{"formula": "Cr2WRh9", "sg": "P-3m1", "xc": "PBEsol+DMFT", "maximum dynamically screened moment of a d shell in the paramagnetic state [μB]": 2.215, "largest instantaneous d-shell magnetic moment [μB]": 2.947}
{"formula": "MgHg2Se3", "sg": "Cmc21", "xc": "optB86b-vdW", "remark": "doubtful: the gap is so narrow that the bands may be inverted", "CBM effective mass [m₀]": 0.03}
{"formula": "InAlPb2", "sg": "P4/mmm", "xc": "r2SCAN-L", "V/N [Å³ per atom]": 27.6}
{"formula": "Ge4SSeTe2", "sg": "R3m", "xc": "DFT-PBEsol", "lowest optical phonon frequency at Γ (imaginary shown as negative) [cm⁻¹]": 46.20}